Computed values

| formula | space group | system | method | remark | result |
|---|---|---|---|---|---|
| In4Eu | - | film, in (110) orientation,, ~9 Å thick, outermost In replaced by Mg | DFT-r2SCAN | doubtful | electronic DOS in a window of about ±0.2 eV centered on the Fermi energy 0.429 states/eV per atom |
| La5NS4 | R-3m | (1 0 0) face, 13.6 Å slab | HISS | - | calculated VBM–CBM gap 0.00 eV |
| Zn7Cu4La3 | C2/m | - | r²SCAN+SOC | - | electronic DOS in a window of about ±0.4 eV centered on the Fermi energy 0.519 states/eV per atom |
| RbPdF6 | R-3m | (11-20) surface, 11.6 Å film | vdW-DF3-opt1 | - | calculated VBM–CBM gap 0.00 eV |